MgYPt₂ (110) (#225), 9.4 Å thick
functional: PBEsol
work function: 3.53 eV

PtPdTe₃S, Cu_Pt center in a sheet, on 1 of 4 sublattice sites
functional: HSE12s
remark: doubtful
work function: 4.86 eV

CaCuP₂ (100) (#63), 10.2 Å thick
functional: TM
work function: 3.94 eV

ScZrPSe (112̄0) (#160), 5.5 Å thick
functional: HSE06
work function: 3.52 eV

MgCu5, (110) film, about 10 Å thick ({311} on the underlying cubic axes), with Au for the outermost Cu
functional: SOGGA
work function: 4.82 eV

Zr₈N₃O₂ (110) (#12), 11.0 Å thick
functional: rVV10
work function: 3.47 eV

LiZrRhPb (110) (#216), 9.2 Å thick
functional: PBEsol
work function: 3.33 eV

Ni₇GaP₂ (100) (#139), 7.2 Å thick
functional: r2SCAN
work function: 4.69 eV

NiCuAl₂ (110) (#225), 6.2 Å thick
functional: HISS
remark: doubtful
work function: 4.94 eV

CaY2Ag6 (P6/mmm), (10-10) surface, 7.0 Å film
functional: r2SCAN
work function: 3.79 eV

AgIn (P6/mmm), (10-10) surface, 18.1 Å film
functional: r2SCAN+SOC
work function: 4.06 eV

Hf₂FeIn (110) (#123), 6.4 Å thick
functional: WC
work function: 3.76 eV

MnPd₄Al₅ (101) (#123), 11.8 Å thick
functional: LDA
work function: 4.36 eV

WCrB₂ (110) (#109), 4.3 Å thick
functional: PBEsol
work function: 4.94 eV

LaScSe2, (11-20) film, about 12 Å thick (on the ordered crystal's own axes)
functional: PBEsol
work function: 2.73 eV

Sc₆RuGa₂ (101̄0) (#189), 6.6 Å thick
functional: PBEsol
work function: 3.46 eV

RhCo₂Pt, (100)-oriented film, ~7 Å thick, outermost Co replaced by Ni
functional: HISS
remark: doubtful
work function: 4.58 eV

vanadium metal (V) (#229), (101̄0) face, 11.1 Å thick
functional: r2SCAN
work function: 3.92 eV
lab value: V (bcc, Im-3m): work function = 4.3 eV (photoelectric emission)

Zr₃NbCu₂ (101) (#123), 9.3 Å thick
functional: PBEsol
work function: 3.76 eV

Ti₂GeN (112̄0) (#166), 4.5 Å thick
functional: HSE06
work function: 3.24 eV

Pd₇InGe₂ (100) (#139), 4.0 Å thick
functional: r2SCAN
work function: 4.70 eV

Sr₂ZnGa₂ (010) (#12), 9.4 Å thick
functional: HSE12
work function: 3.07 eV

Sn (P63/mmc), (0001) surface, 15.1 Å film, hydrogen-capped
functional: PBEsol+D3
work function: 4.31 eV

Ti₃Ni₅ (110) (#123), 8.7 Å thick
functional: r2SCAN+rVV10
work function: 4.40 eV

Sr3Mg2 (P4/mmm), (101) surface, 12.3 Å film
functional: HISS
work function: 2.83 eV

In₂AlN₃ (101̄0) (#164), 5.4 Å thick
functional: r2SCAN
work function: 5.12 eV

α-RhBi₂ (010), 13.6 Å thick
functional: EV93
work function: 3.70 eV

V₃Fe₂ (110) (#123), 8.1 Å thick
functional: r2SCAN+rVV10
remark: doubtful
work function: 4.52 eV

Y₅PtZn₄ (101) (#123), 3.5 Å thick
functional: HSE06
work function: 3.54 eV

Pd₇Au₅ (100) (#12), 12.8 Å thick
functional: GAM
work function: 4.99 eV

Ca₆NiAs₂ (101̄0) (#189), 13.6 Å thick
functional: LDA
work function: 2.45 eV

LaHfGe3 (P63/mmc), (11-20) surface, 12.8 Å film
functional: PBEsol
work function: 4.21 eV